Computed values

Crystal & Symmetry & Method & Energy of formation [eV per atom] \\
\hline
Sn$_8$CSi & I$\bar{4}$ & HSE06 hybrid DFT & 0.28 \\